The reaction O-H* + MoCl5 → O-MoCl4* + HCl at a full inhibitor layer of (dimethylamino)dimethyl(octyl)silane (bound by SiMe2(nOct)(NMe2) + H* → SiC10H23* + C2H7N; 2.8 per nm²), less one molecule per cell, on amorphous SiO2 with 4.1 OH per nm² (1.45 nm² cell, gas at 10 Pa) was studied in transition-state theory on r2SCAN+rVV10 (remark: not checked against measurements; one patch of a glass that a learned potential made; the reference layer relaxed to a lower form; the slab has a lower form; with estimated vibrations), where its Arrhenius activation energy for reaction from the adsorbed state (400 °C) equals 0.46 eV, its log10 of the pre-exponential factor for the reaction from the adsorbed state in s⁻¹ at 400 °C equals 10.6, its log10 of the first-order rate constant for reaction of the adsorbed species, in s⁻¹, at 400 °C equals 7.2, its log10 of the reverse rate constant in s⁻¹ at 400 °C equals 9.9 and its log10 of the reaction probability per surface collision at 400 °C equals -5.5.
Within r2SCAN+rVV10, the reaction [C3H7O]* + Hf(NMe2)4 → NMe2* + [C3H7O]Hf(NMe2)3 (Hf(NMe2)4 = tetrakis(dimethylamido)hafnium) at a full inhibitor layer of isopropanol (bound by iPrOH + OH* → C3H7O* + H2O; 5.0 per nm²), less one molecule per cell, on amorphous HfO2 film surface with an areal OH density of 6.7/nm² (surface cell area 1.19 nm²) (remark: an unconfirmed saddle; one patch of a glass that a learned potential made) is found to have a shorter of the two reacting Hf-O distances at the TS of 2.19 Å, a longer forming-or-breaking Hf-O distance at the TS of 2.51 Å, a shorter of the two reacting N-Hf distances at the TS of 2.15 Å and a longer forming-or-breaking N-Hf distance at the TS of 3.07 Å.
The reaction HfCp(OMe)3 → Hf(OMe)3* + C5H5* (HfCp(OMe)3 = (cyclopentadienyl)trimethoxohafnium) at a full inhibitor layer of aniline (bound by aniline → C6H6N* + ½ H2; 5.4 per nm²), less one molecule per cell, on bare Cu(111) surface (surface cell area 1.48 nm²) was studied in optB88-vdW//r2SCAN+rVV10 (remark: not checked against measurements), where its ΔE, separated reactants → adsorbed products equals 0.55 eV.
Within transition-state theory on optB88-vdW//r2SCAN+rVV10, bis(ethylcyclopentadienyl)ruthenium adsorbed on a full inhibitor layer of methanesulfonic acid (bound by MeSO3H → CH3SO3* + ½ H2; 5.6 per nm²) on bare (100) face of TiN (1.78 nm² slab cell, gas phase at 10 Pa) (remark: not checked against measurements; with estimated vibrations) is found to have a log10 θ_mol,eq (fractional, non-reactive) at 250 °C of -6.9.
Within optB88-vdW//r2SCAN+rVV10, the reaction [C4H9S]* + Ru(EtCp)2 → EtCp* + [C4H9S]Ru(EtCp) (Ru(EtCp)2 = bis(ethylcyclopentadienyl)ruthenium) at a full inhibitor layer of butanethiol (bound by BuSH → C4H9S* + ½ H2; 5.0 per nm²) on O-precovered Mo(110) (θ = 0.5 ML, threefold hollows, 2×1 structure) (surface cell area 1.82 nm²) (remark: not checked against measurements; a product has no bond to the surface, and might desorb) is found to have a reaction energy from the separated reactants to the separated products of 3.25 eV.
MoO2Br2 adsorbed on a full inhibitor layer of bis(dimethylamino)dimethylsilane (bound by SiMe2(NMe2)2 → SiC4H12N* + C2H6N*; 1.3 per nm²) on bare W(110) (1.48 nm² cell) was studied in transition-state theory on r2SCAN+rVV10 (remark: not checked against measurements; with estimated vibrations), where its kB T² d ln k_des/dT for molecular desorption at 400 °C equals 1.41 eV, its log10 of the frequency factor for molecular desorption in s⁻¹ at 400 °C equals 19.1, its log10 of the rate coefficient for molecular desorption in s⁻¹ at 250 °C equals 5.5, its log10 of the rate coefficient for molecular desorption in s⁻¹ at 400 °C equals 8.6 and its log10 of the rate coefficient for molecular desorption in s⁻¹ at 550 °C equals 10.5.
Within transition-state theory on ωB97M-V//r2SCAN+rVV10, H2 adsorbed on Ru(chd)(CO)2*-decorated amorphous Al2O3 (7.2 OH per nm²), made by Ru(chd)(CO)3 → Ru(chd)(CO)2* + CO (surface cell area 1.11 nm²) (remark: not checked against measurements; one patch of a glass that a learned potential made; the slab has a lower form) is found to have a kB T² d ln k_des/dT for molecular desorption at 250 °C of 0.03 eV, a log10 of the rate coefficient for molecular desorption in s⁻¹ at 150 °C of 12.8, a log10 of the rate coefficient for molecular desorption in s⁻¹ at 250 °C of 12.9, a log10 of the rate coefficient for molecular desorption in s⁻¹ at 350 °C of 12.9 and a log10 of the rate coefficient for molecular desorption in s⁻¹ at 450 °C of 12.9.
Within optB88-vdW//r2SCAN+rVV10, the reaction Hf(NMe2)4 → Hf(NMe2)3* + NMe2* (Hf(NMe2)4 = tetrakis(dimethylamido)hafnium) at a full inhibitor layer of (dimethylamino)trimethylsilane (bound by SiMe3(NMe2) → SiC5H14N* + ½ H2; 2.2 per nm²) on bare Ru(10-10) surface (surface cell area 0.92 nm²) (remark: not checked against measurements; an unconfirmed saddle; crowded by its periodic images; its electronic state is in doubt; r2SCAN+rVV10's magnetism here may be an artefact; the inhibitors move aside, over an unknown barrier) is found to have an Ea from the adsorbed state of 2.43 eV.
The reaction MoO2Cl2 → MoO2Cl2* (between the inhibitors) at a full inhibitor layer of 3-hexyne (bound by hexyne + H* → C6H11*; 2.8 per nm²), less one molecule per cell, on wz-CoO(0001) with 5.7 bridging OH nm⁻², as a model of the native oxide on cobalt (1.40 nm² slab cell, gas phase at 10 Pa) was studied in transition-state theory on optB88-vdW//r2SCAN+rVV10 (remark: not checked against measurements; a lower path may exist; a surface atom is drawn up, over an unknown barrier; from a constrained structure, not a true saddle; the reference layer relaxed to a lower form; the top may be a constrained point on the way into the layer; this method nearly closes the oxide's gap; with estimated vibrations), where its log10 of the net turnover frequency in s⁻¹ at 250 °C, neglecting competing reactions equals -5.6, its log10 of the net turnover frequency in s⁻¹ at 400 °C, neglecting competing reactions equals -1.4 and its log10 of the net turnover frequency in s⁻¹ at 550 °C, neglecting competing reactions equals -1.0.
Within r2SCAN+rVV10, the reaction Si-H* + Ru(EtCp)2 → Si-Ru(EtCp)* + EtCpH (Ru(EtCp)2 = bis(ethylcyclopentadienyl)ruthenium) on β-Si3N4(0001) with 6.0 Si-H and 6.0 NH per nm² (1.50 nm² cell) (remark: this method missed its lab check on barriers) is found to have an Ea from the adsorbed state of 2.69 eV and a ΔE‡ relative to the separated reactants of 1.94 eV.
The reaction [C6H6N]* + Ru(tmm)(CO)3 → [C6H6N]Ru(tmm)(CO)2* + CO (Ru(tmm)(CO)3 = tricarbonyl(trimethylenemethane)ruthenium) at a full inhibitor layer of aniline (bound by aniline + OH* → C6H6N* + H2O; 2.7 per nm²), less one molecule per cell, on amorphous MoO3 surface bearing 4.1 OH groups per square nanometer, a model of the native oxide on Mo metal (1.46 nm² slab cell, gas phase at 10 Pa) was studied in transition-state theory on HSE06-D3(BJ)//r2SCAN+rVV10 (remark: not checked against measurements; a structure isn't fully relaxed; from a constrained structure, not a true saddle; one patch of a glass that a learned potential made; with estimated vibrations), where its log10 of the net turnover frequency in s⁻¹ at 150 °C, neglecting competing reactions equals -15.0, its log10 of the net turnover frequency in s⁻¹ at 250 °C, neglecting competing reactions equals -12.3 and its log10 of the net turnover frequency in s⁻¹ at 350 °C, neglecting competing reactions equals -10.3.
Within transition-state theory on HSE06-D3(BJ)//r2SCAN+rVV10, the reaction Si-H* + Hf(MeCp)2Me(OMe) → Si-OMe* + HfH(MeCp)2Me (Hf(MeCp)2Me(OMe) = methoxo(methyl)bis(methylcyclopentadienyl)hafnium) on Si(100)-(2×1), with one H on each dimer atom (1.18 nm² cell, gas at 10 Pa) (remark: r2SCAN+rVV10 missed its lab check on sticking probabilities; a higher saddle may lie on the way; an unconfirmed saddle; from a constrained structure, not a true saddle) is found to have a log10 of the net turnover frequency in s⁻¹ at 150 °C, neglecting competing reactions of -11.8, a log10 of the net turnover frequency in s⁻¹ at 250 °C, neglecting competing reactions of -10.2, a log10 of the net turnover frequency in s⁻¹ at 350 °C, neglecting competing reactions of -9.2 and a log10 of the net turnover frequency in s⁻¹ at 450 °C, neglecting competing reactions of -8.4.
Within transition-state theory on optB88-vdW//r2SCAN+rVV10, MoF6 adsorbed on hydroxylated (0001) surface of hexagonal La2O3 with 10.0 OH groups per nm² (1.20 nm² slab cell, gas phase at 10 Pa) (remark: not checked against measurements; includes a surface proton's move; the slab has a lower form; the surface has many forms, and lower ones may exist) is found to have a log10 θ_mol,eq (fractional, non-reactive) at 250 °C of 0.0.